With r2SCAN, we obtain for Mg-doped InAlP2 (P-4m2, 3.12% of In sites substituted, 3.4×10²⁰ cm⁻³) (ordered alloy, neutral dopants in a periodic supercell, undoped r2SCAN lattice parameters, -42m site symmetry) (remark: not checked against measurements) an average Mg nearest-neighbor distance of 2.509 Å, a displacement of the Mg atom from its ideal lattice site of 0.00 Å and an average first-shell distance around the replaced atom in the undoped lattice of 2.538 Å.